With r2SCAN meta-GGA, we obtain for Sc2Ni3Ge (space group P6_3/mmc) an E_form of -0.67 eV/atom.
Calculations on the (11-20) surface plane of YNiCuZn (space group R3m) (8.3 Å thick layer) with HSE06 hybrid DFT (remark: doubtful: it includes the strain energy of another functional's geometry) yield a surface energy per unit area of 1.34 J/m^2.
Calculations on the (110) surface plane of TiIr2In (space group P4/mmm) (8.4 Å thick layer) with DFT (PBEsol) yield an average DOS within approximately ±0.2 eV of the Fermi level of 0.643 states/eV per atom.
Calculations on a neutral silicon vacancy in Ba5InSi2 (space group I4/mcm) (32-atom simulation cell, with respect to the elemental phases) with PET-OMat-S (machine-learned potential) yield a defect formation enthalpy ΔH_f of 1.13 eV.
With EAM (force field), we obtain for NiPt3Ag5 (space group Imm2) a S-wave velocity of the polycrystalline material of 1.824 km/s and an elastic Debye temperature θ_D of 246.1 K.
With DFT (PBEsol), we obtain for niobium replacing zirconium (site 3 of 3) in HfZr5In6 (space group Immm) (substitution level 1/15) a ΔE_sub of 0.81 eV.
With PET-OMat-S (machine-learned potential), we obtain for Al substituting for Si in Ba2PtSi (space group Amm2) (1 in 8) a ΔE_sub of 0.53 eV.
With BEEF-vdW, we obtain for Ga substituting for Pb in Ca5Pb3 (space group P63/mcm) (1 in 12) an average DOS within approximately ±0.4 eV of the Fermi level of 0.659 states/eV per atom.
With HSE06 hybrid DFT, we obtain for tungsten replacing vanadium in Nb2V3Al (space group R-3m) (substitution level 1/12) a ΔE_sub of 0.03 eV.
With DFT-LDA, we obtain for a (110)-oriented slab of niobium monoxide (ca. 10 Å thick, outermost niobium exchanged for antimony) a theoretical band gap of 0.00 eV.
With vdW-DF-cx, we obtain for Ir3Zn7 (space group P-1) an average DOS within approximately ±0.4 eV of the Fermi level of 0.314 states/eV per atom.
Calculations on germanium replacing phosphorus in In2Al2PSb3 (space group P-4m2) (substitution level 1/4) with r2SCAN meta-GGA yield a unit-cell edge length a of 4.377 angstrom, a unit-cell parameter c of 12.54 angstrom, an average bond length at the dopant site (4 nearest neighbors) of 2.617 angstrom and a relative variation of the volume per atom of 0.620 %.
With r2SCAN+SOC, we obtain for the (100) surface plane of Ag2Sn (space group I4/mmm) (7.3 Å thick layer) (remark: doubtful: it includes the strain energy of another functional's geometry) a surface energy per unit area of 0.70 J/m^2.
With r2SCAN+rVV10, we obtain for Rb substituting for K in CsKSb3 (space group Fmmm) (1 in 6) a ΔE_sub of -0.06 eV.
Calculations on a neutral ruthenium-on-iron antisite defect in La2RuFeSi4 (space group Amm2) (32-atom simulation cell, with respect to the elemental phases) with PET-OMat-S (machine-learned potential) yield a defect formation enthalpy ΔH_f of -0.77 eV.
With BEEF-vdW, we obtain for a neutral N interstitial in Ti5O (space group C2/c) (36-atom cell, Ti-rich) (remark: doubtful: it includes the strain energy of another functional's geometry) a defect formation enthalpy ΔH_f of -3.47 eV.
Calculations on CaYPd4Ga2 (space group P-6m2) with LAK yield an average DOS within approximately ±0.4 eV of the Fermi level of 0.454 states/eV per atom.
Calculations on the (11-20) surface plane of HfTaB4 (space group P6/mmm) (9.3 Å thick layer) with r2SCAN+SOC yield a vacuum work function of 4.86 eV.
With r2SCAN meta-GGA, we obtain for Cs2TcBr6 (space group Fm-3m) an E_form of -1.31 eV/atom.
Calculations on ZnVO3 (space group P-1) with DFT (PBEsol) (remark: doubtful: the gap is so narrow that the bands may be inverted) yield an average electron effective mass of 4.40 m_0.
Calculations on a neutral tin vacancy (site 1 of 3) in La2Pd3IrSn4 (space group P-4m2) (30 atoms/cell) with N12 (remark: doubtful: the cell's symmetry or starting geometry may have kept it from a lower structure) yield an average DOS within approximately ±0.4 eV of the Fermi level of 0.704 states/eV per atom.
Calculations on La4SnSbSe2 (space group P2/m) with r2SCAN+D3(BJ)+SOC (remark: doubtful) yield an average DOS within approximately ±0.4 eV of the Fermi level of 0.326 states/eV per atom.
With r2SCAN+rVV10, we obtain for a neutral aluminum self-interstitial in CaCuAl (space group I4/mmm) (30-atom simulation cell, with respect to the elemental phases) a defect formation enthalpy ΔH_f of 0.93 eV.
With r2SCAN+SOC, we obtain for the (10-11) surface plane of IrRh2In4 (space group R-3m) (3.8 Å thick layer) an average DOS within approximately ±0.2 eV of the Fermi level of 0.615 states/eV per atom.